DFT results

Crystal	Space group	System	Functional	Formation energy E_f [eV]
intermetallic YPd₄Al₃	R3̄m	Va_Pd⁰ (14-fold site), 32-atom supercell, elemental reference states	DFT-PBEsol	2.1
intermetallic CrIr₂Rh	I4̄m2	Va_Rh⁰, 32-atom supercell, elemental reference states	DFT (LDA)	2.9